rev-vdW-DF2 run on CCHCHCC(CHC)CHO adsorbed on Ru(10-15) finished: Bader charge on the adsorbate (net) = -2.09 e, ΔΦ (after minus before adsorption) at one adsorbate per 1.35 nm² = -0.25 eV, highest harmonic vibrational frequency of the adsorbate = 3015 cm⁻¹
rev-vdW-DF2 run on MoHCl3/Mo(110) adsorption system (remark: some starts fell apart, so it may be short-lived) finished: Bader charge on the adsorbate (net) = -1.37 e, ΔΦ (after minus before adsorption) at one adsorbate per 1.12 nm² = -0.14 eV, highest harmonic vibrational frequency of the adsorbate = 1405 cm⁻¹